TiSnSiO6 (P1)
functional: PBE
remark: doubtful: it includes the strain energy of another functional's geometry
energy relative to the composition-weighted average of TiSi2O6 and TiSn2O6 in their C2 forms: 59.03 meV atom⁻¹